DFT results

Within r2SCAN, Ge substituting for N in MgCN2 in R-3m (1 in 32) is found to have a substitution energy E_sub of 6.77 eV. Substitutional silicon on the germanium site (Si_{Ge}) (site 1 of 2) in Hf3Ge3N8 in C2, #5 (1 out of 6) was studied in WC (remark: doubtful: it includes the strain energy of another functional's geometry), where its substitution energy E_sub equals -2.03 eV. Within SevenNet-0 (machine-learned potential), Sn substituting for Ir in B2 IrAl in Pm-3m (1 in 16) is found to have a substitution energy E_sub of 2.65 eV. Hf substituting for Zr in ZrNi2Al5 in C2/m (1 in 4) was studied in HSE06 (remark: doubtful: it includes the strain energy of another functional's geometry), where its substitution energy E_sub equals 0.43 eV. Sn substituting for Te in Cu2ZnGeTe4 in I-4 (1 in 16) was studied in mBEEF (remark: doubtful: it includes the strain energy of another functional's geometry), where its substitution energy E_sub equals 1.39 eV. Substitutional niobium on the hafnium site (Nb_{Hf}) (6-fold site) in IrHf2 in Fd-3m, #227 (1 out of 16) was studied in PET-OMAD-S (machine-learned potential), where its substitution energy E_sub equals 0.65 eV. Within r2SCAN, substitutional carbon on the nitrogen site (C_{N}) (site 4 of 6) in W4VTiN6 in Pm, #6 (1 out of 12) is found to have a substitution energy E_sub of 0.31 eV. Within PBEsol, substitutional boron on the carbon site (B_{C}) (site 1 of 2) in Nb2TaCN2 in P3m1, #156 (1 out of 8) is found to have a substitution energy E_sub of 0.74 eV.